Simulation summary

PbInPuBr6 [P-31c] was studied in r2SCAN+rVV10, where its formation energy equals -1.3 eV per atom.
Within r²SCAN, tetragonal SrAg$_2$Ga$_2$ [#129] is found to have a formation energy of -0.3 eV per atom.
Sr3Pt2Si4 [C2/m] was studied in r²SCAN, where its formation energy equals -0.9 eV per atom.
orthorhombic Ca$_5$Mg$_2$In [#55] was studied in r²SCAN, where its formation energy equals -0.2 eV per atom.
Within r²SCAN, cubic Na$_6$O(PO$_4$)Cl [#216] is found to have a formation energy of -2.1 eV per atom.
Within r²SCAN, Ca3Pd2P3 [Cmcm] is found to have a formation energy of -1.2 eV per atom.
Within r²SCAN, orthorhombic Sr$_2$Pd$_3$Al$_5$ [#72] is found to have a formation energy of -0.7 eV per atom.
monoclinic ordered NaLiPS$_3$ [#12] was studied in r²SCAN, where its formation energy equals -1.0 eV per atom.
trigonal La$_6$Cu$_6$O$_{17}$ [#149] was studied in r²SCAN, where its formation energy equals -2.2 eV per atom.
monoclinic CaNbAl$_{11}$ [#12] was studied in r²SCAN, where its formation energy equals -0.2 eV per atom.
Within r²SCAN, cubic Pd$_2$AgSb [#225] is found to have a formation energy of -0.3 eV per atom.
monoclinic CrNi$_5$Ir$_6$ [#12] was studied in r²SCAN, where its formation energy equals 0.0 eV per atom.